r²SCAN+rVV10 predicts that intermetallic MnAu<sub>2</sub> [#139] (on the lattice of TiAu2) has a magnetic moment per atom of 1.40 μB per atom. When unstrained MnAu2 (I4/mmm) is measured, the saturation moment per atom is 1.16 μB (in a saturating field, field-induced ferromagnetic state, above 20 kOe).
r²SCAN predicts that Ga<sub>3</sub>VO<sub>7</sub> (gallium vanadium oxide) [#160] (+2% biaxial strain in the (11-20) plane) has a static relative permittivity of 10.2.
rVV10 predicts that CaGe<sub>3</sub>S<sub>4</sub> [#6] (+2.4% biaxial strain in the (010) plane) has a first-shell Ge bond distance (max.) of 3.198 angstrom and an ε<sub>zz</sub> (z normal to the (010) plane) of -1.330 %.
BEEF-vdW gives intermetallic Mg<sub>2</sub>RhAl<sub>3</sub> [#166] a density of states within about 0.4 eV of the Fermi energy of 0.349 states/eV per atom.
PBEsol predicts that intermetallic Ca<sub>2</sub>LaSc [#99] (on the lattice of Ca2LaY) has a density of states within about 0.2 eV of the Fermi energy of 1.425 states/eV per atom, a Fermi-surface average of v<sub>F</sub> of 1.376 10⁵ m/s, an unscreened plasma energy averaged over polarisation directions of 1.723 eV, an intraband plasma energy for polarisation parallel to the basal plane of 1.752 eV, an intraband plasma energy for polarisation parallel to the c axis of 1.662 eV and a ⟨ρλ⟩ (orientational average) of 38.66 10⁻¹⁶ Ω m².
HSE06 predicts that K4Pd2S5O [Cm] has a computed band gap of 1.35 eV.
MACE-MPA-0 (machine-learned potential) predicts that Cu<sub>2</sub>In<sub>2</sub>Sb (copper indium antimonide) [#164] (remark: without LO-TO splitting) has a highest-frequency Γ mode without LO–TO splitting of 127 cm⁻¹.
r²SCAN+D3(BJ) gives HfZr<sub>2</sub>Se<sub>3</sub>Te<sub>3</sub> [#157] a density of 6.420 g/cm³, a mean nearest-neighbor separation of 2.742 angstrom, an a-axis lattice constant of 6.717 angstrom, a unit-cell parameter c of 6.491 angstrom, an average bond length from Zr to its 6 closest atoms of 2.797 angstrom and an average bond length from Hf to its 6 closest atoms of 2.774 angstrom.
optB88-vdW predicts that SrCd<sub>2</sub>F<sub>6</sub> (strontium cadmium fluoride) [#162] has a volume of 16.8 Å³ per atom.
r²SCAN predicts that BeZn<sub>3</sub>Se<sub>2</sub>Te<sub>2</sub> [#25] (remark: without LO-TO splitting) has a highest-frequency Γ mode without LO–TO splitting of 476 cm⁻¹.
r²SCAN gives WC-type MoC (+2% biaxial strain in the (10-10) plane) a unit-cell parameter c of 2.874 angstrom, a density of 8.431 g/cm³, a mean nearest-neighbor separation of 2.204 angstrom, a shortest center-to-vertex distance in the Mo coordination polyhedron of 2.204 angstrom, a first-shell Mo bond distance (max.) of 2.223 angstrom and an ε<sub>zz</sub> (z normal to the (10-10) plane) of -1.174 %. Experimentally, unstrained MoC (γ, Bh, P-6m2) has a = 2.91, c = 2.82 Å. Experimentally, unstrained MoC (γ, hexagonal, P-6m2) has a density of 8.7 g/cm³.
r²SCAN predicts that MgZnSi<sub>2</sub>P<sub>4</sub> [#8] has a ΔH<sub>f</sub> of -0.39 eV/atom.
PBEsol gives HgZn<sub>4</sub>Se<sub>3</sub>Te<sub>2</sub> [#160] (remark: without LO-TO splitting) a highest-frequency Γ mode without LO–TO splitting of 228 cm⁻¹.
LDA gives Zr<sub>2</sub>C (zirconium carbide) [#164] a volume of 16.5 Å³ per atom.
HSE06 predicts that TaW<sub>2</sub>MoSi<sub>8</sub> (tantalum tungsten molybdenum silicide) [#65] has a computed band gap of 0.00 eV.
PBEsol+SOC gives intermetallic CoPt<sub>5</sub> [#123] a magnetic moment per atom of 0.46 μB per atom.
SevenNet-0 (machine-learned potential) gives intermetallic PdCo<sub>8</sub> [#139] (+2% biaxial strain in the (001) plane) an elastic strain energy of 4.504 meV atom⁻¹ and an average in-plane stress (tensile positive) of 3.060 GPa.
HSE06 predicts that intermetallic NbRuIrCo [#47] (+0.8% biaxial strain in the (001) plane) (remark: without LO-TO splitting) has a highest-frequency Γ mode without LO–TO splitting of 225 cm⁻¹.
HSEsol gives Hg<sub>3</sub>PbS<sub>3</sub>Te [#31] an electron effective mass m* of 0.28 mₑ.
PBEsol predicts that ZnCd<sub>3</sub>Te<sub>3</sub>Se [#160] (remark: doubtful: two programs disagree under PBEsol) has a relative permittivity ε<sub>r</sub> (electronic contribution, averaged over directions) of 9.003 and an orientationally averaged refractive index in the long-wavelength limit of 3.001.
r²SCAN gives β-HfMo<sub>2</sub>O<sub>8</sub> [#15] (-3% uniaxial strain along [100]) (remark: without LO-TO splitting) a highest-frequency Γ mode without LO–TO splitting of 1033 cm⁻¹.
r²SCAN predicts that h-ScN [P63/mmc] has a density of 3.626 g/cm³, a mean nearest-neighbor separation of 2.150 angstrom, an a-axis lattice constant of 3.723 angstrom, a unit-cell parameter c of 4.499 angstrom and a Sc-site bond length averaged over the 5 nearest neighbours of 2.189 angstrom. In the lab, ScN (B1, Fm-3m) shows a density of 4.21 g/cm³.
HSE06 predicts that intermetallic MoAl [#194] has a density of states within about 0.2 eV of the Fermi energy of 0.444 states/eV per atom and a Fermi-surface average of v<sub>F</sub> of 8.412 10⁵ m/s.
r²SCAN+D3(BJ)-ATM predicts that Fr<sub>2</sub>CuAgTiS<sub>4</sub> [#21] has a computed band gap of 1.80 eV.
PBEsol gives Ti<sub>2</sub>CN [#59] a ΔH<sub>f</sub> of -1.46 eV/atom.
LDA predicts that Sr<sub>2</sub>CaTe<sub>3</sub> (strontium calcium telluride) [#164] has an elastic constant C<sub>13</sub> of 29.80 GPa, an elastic constant C<sub>33</sub> of 63.43 GPa, an elastic constant C<sub>44</sub> of 34.21 GPa, a ν<sub>VRH</sub> of 0.250, a polycrystalline longitudinal sound velocity of 3.845 km/s and a transverse acoustic velocity v<sub>T</sub> in polycrystalline form of 2.221 km/s.
PBEsol gives AgRhO<sub>2</sub> (silver rhodium oxide) [#194] (remark: without LO-TO splitting) a highest-frequency Γ mode without LO–TO splitting of 613 cm⁻¹.
r²SCAN+rVV10 gives intermetallic ZrPdNiGa [#216] a volume of 15.1 Å³ per atom.
HSE06 predicts that intermetallic MnFeCoSn [#47] (remark: doubtful: it relaxed to a cell whose proportions differ from the given one's by over 8%) has a density of states within about 0.2 eV of the Fermi energy of 0.280 states/eV per atom, an electron spin polarization in an energy window around E<sub>F</sub> of -9.98 %, a Voigt–Reuss–Hill shear modulus of 65.83 GPa, a Hill-averaged Young's modulus of 160.7 GPa, a largest atomic spin magnetic moment of 4.099 μ_B and a ν<sub>VRH</sub> of 0.221.
LDA gives AsCl2Br [P1] (at 4 GPa) (remark: without LO-TO splitting) a highest-frequency Γ mode without LO–TO splitting of 328 cm⁻¹.
SevenNet-0 (machine-learned potential) gives ThNF [#166] (+2.25% biaxial strain in the (0001) plane) an elastic strain energy of 11.75 meV atom⁻¹ and an average in-plane stress (tensile positive) of 5.093 GPa.
r²SCAN+rVV10 predicts that intermetallic Sc<sub>2</sub>CuGa [#123] has a density of states within about 0.2 eV of the Fermi energy of 0.719 states/eV per atom.